DFT results

| Compound | Symmetry | System | Functional | Remark | Maximum zone-center phonon frequency (no LO-TO splitting) [cm^-1] |
|---|---|---|---|---|---|
| TiRuRhAl | F-43m, #216 | - | PET-OMAD-S (machine-learned potential) | without LO-TO splitting | 320 |
| GaAlAs<sub>2</sub>Sb<sub>4</sub> | Cm, #8 | - | r²SCAN | without LO-TO splitting | 270 |
| Pb<sub>5</sub>Si<sub>3</sub> | Amm2, #38 | - | DFT-LDA | without LO-TO splitting | 453 |
| TaCoCu4 | F-43m | on the lattice of TaIrCu4 | PET-OMat-S (machine-learned potential) | without LO-TO splitting | 385 |